* amorphous SiO2 surface bearing 4.1 OH groups per nm², reaction O-H* + RuCp2 → O-Ru(C5H5)* + CpH (RuCp2 = bis(cyclopentadienyl)ruthenium) at a full inhibitor layer of trimethoxy(propyl)silane (bound by Si(nPr)(OMe)3 + H* → SiC5H13O2* + CH4O; 2.8 per nm²), 1.45 nm² surface unit cell, gas-phase pressure of 10 Pa: transition-state theory on HSE06-D3(BJ)//r2SCAN+rVV10 (remark: not checked against measurements; from a constrained structure, not a true saddle; one patch of a glass that a learned potential made; the slab has a lower form; with estimated vibrations) log10 of the surface reaction rate constant relative to the adsorbed state, k in s⁻¹, T = 250 °C -45.2
* bare W(110) slab, reaction Mo(MeCp)(CO)2(NO) → Mo(MeCp)(CO)(NO)* + CO* (Mo(MeCp)(CO)2(NO) = dicarbonyl(methylcyclopentadienyl)(nitrosyl)molybdenum) at a full inhibitor layer of acetylacetone (enol) (bound by Hacac → C5H7O2* + ½ H2; 2.7 per nm²), 1.48 nm² surface unit cell, gas-phase pressure of 10 Pa: transition-state theory on rev-vdW-DF2//r2SCAN+rVV10 (remark: not checked against measurements; from a constrained structure, not a true saddle; the top may be a constrained point on the way into the layer; with estimated vibrations) log10 of the surface reaction rate constant relative to the adsorbed state, k in s⁻¹, T = 250 °C -14.0
* amorphous Al2O3 with 7.2 OH per nm², reaction [C2H3O2]* + AlMe2(OiPr) → Me* + [C2H3O2]AlMe(OiPr)* (AlMe2(OiPr) = isopropoxodimethylaluminium) at a full inhibitor layer of acetic acid (bound by AcOH + OH* → C2H3O2* + H2O; 5.4 per nm²), less one molecule per cell,, 1.11 nm² cell, gas at 10 Pa: transition-state theory on optB88-vdW//r2SCAN+rVV10 (remark: not checked against measurements; an unconfirmed saddle; one patch of a glass that a learned potential made; the reference layer relaxed to a lower form; the slab has a lower form; with estimated vibrations) log10 of the surface reaction rate constant relative to the adsorbed state, k in s⁻¹, T = 250 °C -6.0
* a-Si3N4 with 4.3 NH2/nm² and 4.3 NH/nm², reaction Mo(PhEt)2 → Mo(PhEt)* + PhEt (Mo(PhEt)2 = bis(ethylbenzene)molybdenum) at a full inhibitor layer of acetic acid (bound by AcOH + NH2* → C2H3O2* + NH3; 4.3 per nm²), less one molecule per cell,, 1.16 nm² surface unit cell, gas-phase pressure of 10 Pa: transition-state theory on optB88-vdW//r2SCAN+rVV10 (remark: not checked against measurements; from a constrained structure, not a true saddle; its edge-sharing tetrahedra may be unusually reactive; one patch of a glass that a learned potential made; the slab has a lower form; the true top may be higher; with estimated vibrations) log10 of the surface reaction rate constant relative to the adsorbed state, k in s⁻¹, T = 250 °C -8.2
* bare Cu(111) slab, reaction Ru(EtCp)2 → Ru(EtCp)* + EtCp* (Ru(EtCp)2 = bis(ethylcyclopentadienyl)ruthenium) at a full inhibitor layer of butylamine (bound by BuNH2 → C4H10N* + ½ H2; 6.1 per nm²), 1.48 nm² surface unit cell, gas-phase pressure of 10 Pa: transition-state theory on optB88-vdW//r2SCAN+rVV10 (remark: not checked against measurements; a surface atom is drawn up, over an unknown barrier; from a constrained structure, not a true saddle; its electronic state is in doubt; with estimated vibrations) log10 of the surface reaction rate constant relative to the adsorbed state, k in s⁻¹, T = 250 °C -24.2
* amorphous HfO2 surface bearing 6.7 OH groups per nm², reaction Hthd → thd* + H* (by O-H scission; Hthd = 2,2,6,6-tetramethyl-3,5-heptanedione (enol)), 2.39 nm² surface unit cell, gas-phase pressure of 10 Pa: transition-state theory on rev-vdW-DF2//r2SCAN+rVV10 (remark: this method missed its lab check on sticking probabilities; a lower path may exist; an unconfirmed saddle; one patch of a glass that a learned potential made; other bonds change too; with estimated vibrations) log10 of the surface reaction rate constant relative to the adsorbed state, k in s⁻¹, T = 250 °C 12.8
* bare Mo(110) slab, reaction Mo(CO)6 → Mo(CO)5* + CO* at a full inhibitor layer of butylphosphonic acid (bound by BuPO3H2 → PC4H10O3* + ½ H2; 5.9 per nm²), 1.54 nm² surface unit cell, gas-phase pressure of 10 Pa: transition-state theory on rev-vdW-DF2//r2SCAN+rVV10 (remark: not checked against measurements; a surface atom is drawn up, over an unknown barrier; from a constrained structure, not a true saddle; its electronic state is in doubt; the inhibitors move aside, over an unknown barrier; with estimated vibrations) log10 of the surface reaction rate constant relative to the adsorbed state, k in s⁻¹, T = 250 °C -64.1
* bare Ru(0001) slab, reaction [C5H14NSi]* + Hf(OtBu)4 → OtBu* + [C5H14NSi]Hf(OtBu)3* (Hf(OtBu)4 = tetrakis(tert-butoxo)hafnium) at a full inhibitor layer of (dimethylamino)trimethylsilane (bound by SiMe3(NMe2) → SiC5H14N* + ½ H2; 1.9 per nm²), less one molecule per cell,, 1.57 nm² surface unit cell, gas-phase pressure of 10 Pa: transition-state theory on rev-vdW-DF2//r2SCAN+rVV10 (remark: not checked against measurements; from a constrained structure, not a true saddle; with estimated vibrations) log10 of the surface reaction rate constant relative to the adsorbed state, k in s⁻¹, T = 250 °C -14.7